bilayer of BiTeBr (Te-Bi-Br from the bottom) on BiTeBr (Br-Bi-Te from the bottom) sliding from AcB CaB to AcB AbC stacking, bottom-up stacking notation, uppercase anions
functional: DFT (LDA)
remark: not checked against measurements
shear domain-wall energy per unit length in the FK model: 0.629 eV/nm
γ_DW (tensile, Frenkel-Kontorova): 1.041 eV/nm
tensile domain wall width (Frenkel-Kontorova model): 3.69 nm

AbbA BccB-to-AbbA CaaC sliding path of the Te-Ga-Ga-Se-Se-Ga-Ga-Te (bottom to top) Ga₂SeTe bilayer of GaSe-type layers, bottom-up stacking notation, uppercase anions
functional: optB86b-vdW
remark: not checked against measurements; sensitive to the choice of valence shells
shear domain-wall energy per unit length in the FK model: 0.718 eV/nm
γ_DW (tensile, Frenkel-Kontorova): 1.149 eV/nm
tensile domain wall width (Frenkel-Kontorova model): 6.10 nm